Simulation summary

Compound  Symmetry  Case  Method  Result
trigonal Eu2TeCl2  P-3m1  -  r2SCAN+rVV10  density 5.51 g/cm3; ΔE vs. competing phases 28 meV atom⁻¹; energy of cohesion 4.45 eV/atom
rhombohedral NiO3H3  R3  double counting: following, kelvin: 600  PBEsol+DMFT at 600 K  magnetic-ion character at the poorer band edge in DMFT, set to 0 if gapless or if a wide band determines the gap 3 %
Chevrel phase Mo6MgS8  -  -  r²SCAN  ΔEf -0.89 eV/atom
cubic NbNaF6  Fm-3m  -  r2SCAN+U  density 2.62 g/cm3